Simulation summary

At the LAK on r²SCAN geometries level, a Ga atom (neighbours O at 1.82, 1.83 and 1.83 Å; H at 1.66 Å; nearest metal Ga at 2.84 Å; 1.66 Å from the defect) at an O vacancy holding one H (charge 0; as H on metal; the missing O was bonded to 1 Ga and 2 Zn; nearest metals Zn at 1.9 Å, Ga at 1.9 Å, Zn at 2.2 Å, Ga at 2.8 Å and Zn at 2.9 Å) in a-InGaZnO4 (remark: not checked against measurements; a learned potential made the glass; the structure isn't a minimum in HSE06; the isotropic part lacks core polarization; this form is never the stable one in HSE06) shows an isotropic ⁶⁹Ga hyperfine coupling of 193 MHz, a principal ⁶⁹Ga hyperfine value (smallest in size) of 181 MHz, a principal ⁶⁹Ga hyperfine value (middle in size) of 181 MHz and a principal ⁶⁹Ga hyperfine value (largest in size) of 218 MHz.
According to DFT-r2SCAN, a Ga atom (neighbours O at 1.86, 1.93, 1.93 and 1.99 Å; nearest metal Ga at 2.90 Å; 1.85 Å from the defect) at an O vacancy (charge +1; the missing O was bonded to 3 Ga; nearest metals Ga at 1.8 Å, Ga at 1.8 Å, Ga at 2.8 Å, Ga at 3.1 Å and Ga at 3.6 Å) in a-Ga2O3 (remark: not checked against measurements; a learned potential made the glass; this method's Ga and In couplings were 30 to 70% too small in two measured radicals; the isotropic part lacks core polarization; this form is never the stable one in HSE06) has an isotropic ⁶⁹Ga hyperfine coupling of 854 MHz, a principal ⁶⁹Ga hyperfine value (smallest in size) of 821 MHz, a principal ⁶⁹Ga hyperfine value (middle in size) of 823 MHz and a principal ⁶⁹Ga hyperfine value (largest in size) of 918 MHz.